When intermetallic Fe5Co4Ni [Cmmm] ((001) in-plane biaxial strain of +0.8%) is calculated with PET-OMat-S (machine-learned potential), the energy relative to the unstrained cell is 0.343 meV/atom and the mean in-plane stress, positive in tension is 0.604 GPa.
We ran MACE-MPA-0 (machine-learned potential) on W2MoSi6 (tungsten molybdenum silicide) [C2/m] ((001) in-plane biaxial strain of -1%) and found that its energy relative to the unstrained cell is 5.217 meV/atom and its mean in-plane stress, positive in tension is -6.258 GPa.
When VWN2 (vanadium tungsten nitride) [Imm2] (uniaxial strain ε = -2% along [100]) is calculated with PET-MAD-S 1.6 (machine-learned potential), the energy relative to the unstrained cell is 5.548 meV/atom and the uniaxial stress, positive in tension is -9.644 GPa.
When In2GaAlO6 [P-6m2] (+1.5% shear strain between [0001] and [11-20]) is calculated with GGA-PBE, the energy relative to the unstrained cell is 0.786 meV/atom and the shear stress is 1.457 GPa.
We ran GGA-PBEsol on TlGaTe2 (thallium gallium telluride) [I4/mcm] (uniaxial strain ε = -4.5% along [001]) and found that its energy relative to the unstrained cell is 11.85 meV/atom and its uniaxial stress, positive in tension is -2.824 GPa.
We ran GGA-PBE on intermetallic NbMnCoAl [F-43m] (-1.5% biaxial strain in (001), no Poisson relaxation) (remark: doubtful: it includes the strain energy of another functional's geometry) and found that its energy relative to the unstrained cell is 24.59 meV/atom.
We ran PET-OMat-S (machine-learned potential) on ordered Hf0.25Zr0.5Ti0.25Si [Pm] (+3% biaxial strain in (001), no Poisson relaxation) and found that its energy relative to the unstrained cell is 30.07 meV/atom and its mean in-plane stress, positive in tension is 8.864 GPa.
When NbOI2 [C2] (uniaxial strain ε = -3% along [001]) is calculated with PBE+D3(BJ), the energy relative to the unstrained cell is 6.922 meV/atom and the uniaxial stress, positive in tension is -2.809 GPa.
We ran SevenNet-0 (machine-learned potential) on In8P3As2Sb3 [Pm] (+1.5% biaxial strain in the (100) plane) and found that its energy relative to the unstrained cell is 2.583 meV/atom and its mean in-plane stress, positive in tension is 0.890 GPa.
We ran PET-OMAD-S+D3(BJ) (machine-learned potential) on ordered InSe0.5S0.5 [P-6m2] (uniaxial strain ε = -0.5% along [11-20]) and found that its energy relative to the unstrained cell is 0.139 meV/atom and its uniaxial stress, positive in tension is -0.323 GPa.
We ran CHGNet 0.3.0 (machine-learned potential) on InGaPSb [Pmm2] (-2.4% biaxial strain in the (001) plane, other dimensions held) (remark: doubtful: it relaxed to a cell whose proportions differ from the given one's by over 8%) and found that its energy relative to the unstrained cell is 9.691 meV/atom and its mean in-plane stress, positive in tension is -2.552 GPa.
When ordered In0.875Al0.125As [Pmm2] ((001) in-plane biaxial strain of +3%) is calculated with r²SCAN, the energy relative to the unstrained cell is 12.11 meV/atom and the mean in-plane stress, positive in tension is 2.264 GPa.